DFT results

At the r2SCAN+rVV10 level, the reaction C6H6N* + H2 → aniline + H* at a full inhibitor layer of aniline (bound by aniline + OH* → C6H6N* + H2O; 3.9 per nm²) on amorphous Ta2O5 with 4.7 OH per nm² (1.27 nm² cell) (remark: this method missed its lab check on layers' densities and losses; one patch of a glass that a learned potential made; the slab has a lower form) shows an activation energy from the adsorbed state of 1.24 eV, an E_TS relative to the separated reactants of 1.16 eV, a reaction energy from the separated reactants to the adsorbed products of 0.77 eV, an overall reaction energy, separated reactants to separated products of 1.53 eV and an E_des of the gaseous product of 0.77 eV. At the optB88-vdW//r2SCAN+rVV10 level, the reaction Mo(C6H6)2 → Mo(C6H6)* + C6H6 at a full inhibitor layer of (dimethylamino)trimethylsilane (bound by SiMe3(NMe2) + H* → SiC3H9* + C2H7N; 2.7 per nm²), less one molecule per cell, on a-Al2O3 with an OH site density of 7.2 sites/nm² (1.11 nm² of surface per supercell) (remark: not checked against measurements; from a constrained structure, not a true saddle; one patch of a glass that a learned potential made; the slab has a lower form; the true top may be higher) shows an activation energy from the adsorbed state of 1.45 eV. At the optB88-vdW//r2SCAN+rVV10 level, the reaction C7H18NO2Si* + H* → C3H9N + C4H10O2Si* at a full inhibitor layer of (3-aminopropyl)triethoxysilane (bound by APTES + H* → SiC7H18NO2* + C2H6O; 1.4 per nm²) on a-SiO2 with an OH site density of 4.1 sites/nm² (1.45 nm² of surface per supercell) (remark: r2SCAN+rVV10 missed its lab check on layers' densities and losses; a higher saddle may lie on the way; one patch of a glass that a learned potential made; the saddle covers only part of the step; the slab has a lower form) shows a reaction barrier of 2.59 eV. At the HSE06-D3(BJ)//r2SCAN+rVV10 level, the reaction N-Zr(NMe2)3* + NH3 → N-Zr(NH2)(NMe2)2* + HNMe2 (co-reactant's ligand exchange; following N-H* + Zr(NMe2)4 → N-Zr(NMe2)3* + HNMe2; the grafted Zr is bonded to one NH and one NH2 of the surface) on β-Si3N4(0001) with 6.0 NH2 and 6.0 NH per nm² (1.50 nm² cell) (remark: r2SCAN+rVV10 missed its lab check on barriers; the saddle covers only part of the step) shows an activation barrier relative to the adsorbed state of 1.04 eV, an E_TS relative to separated reactants of 0.33 eV and an E_a,rev (from adsorbed products) of 0.77 eV. At the rev-vdW-DF2//r2SCAN+rVV10 level, the reaction H* + H* → H2(g) (recombinative desorption) at two bonded surface atoms (Ga-H and N-H) on otherwise bare GaN(10-10) surface under −3.0% biaxial strain (slab model with a 1.24 nm² lateral cell) (remark: r2SCAN+rVV10 missed its lab check on barriers) shows an activation energy E_a of 2.49 eV and an E_a,rev (from adsorbed products) of 0.80 eV. According to HSE06-D3(BJ)//r2SCAN+rVV10, the reaction SiHCl3(g) → SiHCl2* + Cl* (dissociative adsorption) at the two atoms of one dimer (bare Si and bare Si) on otherwise hydrogen-covered Si0.75Ge0.25(001)-(2×1) surface (slab model with a 2.41 nm² lateral cell) (remark: r2SCAN+rVV10 missed its lab check on barriers; one random arrangement of the alloy) has an activation barrier relative to the adsorbed state of 0.15 eV, an E_TS relative to separated reactants of -0.36 eV, a reverse reaction barrier of 2.30 eV and an overall barrier height, largest energy difference between any state and a later, higher one of 0.15 eV. According to optB88-vdW//r2SCAN+rVV10, the reaction [C4H9O3P]H* + RuO4 → [C4H9O3P]ORuO2(OH)* at a full inhibitor layer of butylphosphonic acid (bound by BuPO3H2 → PC4H10O3* + ½ H2; 5.4 per nm²) on bare Cu(111) (1.48 nm² cell) (remark: not checked against measurements; the adsorbed precursor is ionized, so this holds only at about one per cell) has an activation energy from the adsorbed state of 1.13 eV. At the ωB97M-V//r2SCAN+rVV10 with a CCSD(T) cluster correction level, the reaction H(g) + F* → HF(g) (abstraction by a radical) at a surface C atom at a step's edge on otherwise H-covered 4H-SiC(0001) with bilayer steps (a neighbouring C bears H, 2.62 nm² cell) (remark: r2SCAN+rVV10 missed its lab check on barriers; a barrierless path may exist) shows an activation barrier relative to the adsorbed state of 0.80 eV, an E_TS relative to separated reactants of 0.82 eV, an E_a,rev (from adsorbed products) of 2.81 eV and an overall energy barrier including desorption (largest rise from any state to a later one) of 0.82 eV. At the HSE06-D3(BJ)//r2SCAN+rVV10 level, the reaction O-H* + GaEt3 → O-GaEt2* + C2H6 (first ligand exchange) on hydroxylated bixbyite In2O3(111) (3.4 bridging OH nm⁻²) (slab model with a 1.78 nm² lateral cell) (remark: r2SCAN+rVV10 missed its lab check on barriers) shows an activation barrier relative to the adsorbed state of 0.96 eV, an E_TS relative to separated reactants of -0.73 eV, an E_a,rev (from adsorbed products) of 1.85 eV and an overall energy barrier including desorption (largest rise from any state to a later one) of 0.96 eV. At the r2SCAN+rVV10 level, the etch step (*Si)GeHF2 + HF(g) → *SiH + GeHF3(g) (HF breaking the last Ge-Si back bond) on Si(111):H (1 H per top Si) (simulation box with 1.15 nm² in-plane area) (remark: this method missed its lab check on barriers) shows an activation barrier relative to the adsorbed reactants of 1.81 eV, a TS energy relative to isolated reactants of 1.43 eV and an E_a,rev (from adsorbed products) of 1.69 eV. According to RPBE//r2SCAN+rVV10, the reaction GeH4(g) → GeH3* + H* (dissociative adsorption) at the two atoms of one dimer (bare Si and bare Si) on clean Si(001)-2×1, with one P atom just under the site (2.36 nm² cell) (remark: r2SCAN+rVV10 missed its lab check on barriers) has an activation barrier relative to the adsorbed state of 0.35 eV, an E_TS relative to separated reactants of 0.38 eV and a reverse reaction barrier of 2.20 eV. At the r2SCAN+rVV10 level, the reaction Cl* + H* → HCl(g) (recombinative desorption) at neighbouring atoms of two dimers in one row (Si-Cl and Si-H) on H-passivated Si(001)-2×1, except at the reaction site, with a single subsurface As atom just below that site (slab model with a 2.36 nm² lateral cell) (remark: this method missed its lab check on barriers) shows an activation energy E_a of 2.05 eV, an E_a,rev (from adsorbed products) of 0.11 eV and an overall energy barrier including desorption (largest rise from any state to a later one) of 2.18 eV. At the rev-vdW-DF2//r2SCAN+rVV10 level, the reaction MoOF4 → MoOF4* (between the inhibitors) at a full inhibitor layer of butanethiol (bound by BuSH → C4H9S* + ½ H2; 5.6 per nm²), less one molecule per cell, on bare TiN(100) (1.78 nm² cell) (remark: not checked against measurements; the adsorbed precursor is ionized, so this holds only at about one per cell; the reference layer relaxed to a lower form; the top may be a constrained point on the way into the layer) shows an activation energy from the adsorbed state of 0.55 eV. At the optB88-vdW//r2SCAN+rVV10 level, the reaction [S]* + Mo(PhEt)2 → [S]Mo(PhEt)* + PhEt (Mo(PhEt)2 = bis(ethylbenzene)molybdenum) at a full inhibitor layer of butanethiol (bound by BuSH → C4H9* + S* + ½ H2; 2.7 per nm²) on bare W(110) surface (1.48 nm² of surface per supercell) (remark: not checked against measurements; from a constrained structure, not a true saddle) shows an activation energy from the adsorbed state of 2.38 eV. According to PBE0-D3(BJ) on r2SCAN+rVV10 geometries, the reaction Si-O + H2O → Si-OH + H-O of one molecule with one Si-O bond in amorphous Al2SiO5 (at the bond with the lowest transition state found) (remark: barely checked against measurements; a learned potential made the glass; probably about 0.2 eV too low, to judge by coupled cluster on molecules; the search is unsure in glasses with a metal; the attacked bond doesn't fully break; includes the molecule's move from another atom, where it may react more easily) has a barrier height from the molecule's lowest-energy configuration adjacent to the bond of 0.34 eV. According to optB88-vdW//r2SCAN+rVV10, the reaction Ge2H6 → GeH2(GeH3)* + H* on clean Ge(100)-p(2×2) with buckled dimers (1.28 nm² of surface per supercell) (remark: r2SCAN+rVV10 missed its lab check on barriers; a lower path may exist) has an activation energy from the adsorbed state of 0.54 eV and an E_TS relative to the separated reactants of -0.06 eV. At the r2SCAN+rVV10 level, the etch step (*Ge)2(*GeH)Si(OH) + H2O(g) + H2O(g) → (*Ge)2Si(OH)2 + *GeH2 + H2O(g) (H2O breaking the Si-Ge dimer bond, with a second H2O as the proton's relay) on Si0.5Ge0.5(100)(2×1) with two H per dimer (one on each atom) (central Si with r(Si–O) = 1.66 Å and r(Si–Ge) = 2.39, 2.39, 2.46 Å before reaction, scissile bond 2.46 Å, A_cell = 1.22 nm²) (remark: this method missed its lab check on barriers; one random arrangement of the alloy) shows an activation barrier relative to the adsorbed reactants of 0.97 eV, a TS energy relative to isolated reactants of 0.03 eV and an E_a,rev (from adsorbed products) of 1.26 eV. At the optB88-vdW//r2SCAN+rVV10 level, the reaction O-H* + MoCl5 → O-MoCl4* + HCl on hydroxylated monoclinic ZrO2(-111), with 4.5 bridging OH per nm² (1.33 nm² cell) (remark: r2SCAN+rVV10 missed its lab check on barriers; a lower path may exist; includes a rearrangement of the surface) shows an activation energy from the adsorbed state of 1.13 eV. According to optB88-vdW//r2SCAN+rVV10, the reaction Mo(NMe2)4 → C8H23MoN4* + H* (by C-H scission; Mo(NMe2)4 = tetrakis(dimethylamido)molybdenum) at a full inhibitor layer of bis(dimethylamino)dimethylsilane (bound by SiMe2(NMe2)2 → SiC6H17N2* + ½ H2; 2.0 per nm²) on bare Mo(110) surface (1.54 nm² of surface per supercell) (remark: not checked against measurements; its electronic state is in doubt; the inhibitors move aside, over an unknown barrier) has an activation energy from the adsorbed state of 1.61 eV. According to rev-vdW-DF2//r2SCAN+rVV10, the etch step *RhCl + *Cl → RhCl2(g) (the Rh is an adatom, and takes Cl from the terrace) on Rh(111) bearing 6.0 terrace Cl per nm² (periodic surface cell, 0.99 nm² in area) (remark: not checked against measurements; another form of the site takes a further ligand with no barrier; its electronic state is in doubt; other bonds change too; r2SCAN+rVV10's magnetism here may be an artefact) has a reaction barrier with respect to the path's starting point of 0.83 eV and a reverse activation barrier relative to the adsorbed products of 0.09 eV. According to HSE06-D3(BJ)//r2SCAN+rVV10, the etch step (*F)(*O)TiF3 → the surface without it + TiF4(g) (TiF4 leaving; once the site has reacted with 4 HF) on clean anatase TiO2 (101) slab (periodic surface cell, 1.16 nm² in area) (remark: not checked against measurements; the products lie above the transition state; the saddle covers only part of the step) has an E_a from an intermediate of 0.37 eV and an overall barrier including desorption (largest rise from any state to a later one) of 1.74 eV. According to HSE06-D3(BJ)//r2SCAN+rVV10, the reaction Mg (adatom) + Ga (top layer) → Mg (top layer) + Ga (adatom) (an adatom's exchange into the top layer) on clean (10-10)-oriented GaN surface (slab model with a 1.32 nm² lateral cell) (remark: not checked against measurements) has an activation energy E_a of 0.72 eV and a reverse reaction barrier of 1.76 eV. At the ωB97M-V//r2SCAN+rVV10 level, the reaction PH2(tBu) → PH(tBu)* + H* (PH2(tBu) = (tert-butyl)phosphine) on a-HfO2 with an OH site density of 6.7 sites/nm² (1.19 nm² of surface per supercell) (remark: r2SCAN+rVV10 missed its lab check on barriers; from a constrained structure, not a true saddle; one patch of a glass that a learned potential made) shows an activation energy from the adsorbed state of 2.23 eV and an E_TS relative to the separated reactants of 1.16 eV. At the RPBE//r2SCAN+rVV10 level, the reaction Si2H6(g) → Si2H5* + H* (dissociative adsorption) at the two atoms of one dimer (bare Si and bare Si) on clean Si(001)-(2×1) surface with a nearby Sn atom in the nearest equivalent top site without a bond to the reaction site (slab model with a 2.36 nm² lateral cell) (remark: r2SCAN+rVV10 missed its lab check on barriers) shows an activation barrier relative to the adsorbed state of 0.23 eV, an E_TS relative to separated reactants of 0.36 eV, a reverse reaction barrier of 1.90 eV and an overall barrier height, largest energy difference between any state and a later, higher one of 0.36 eV.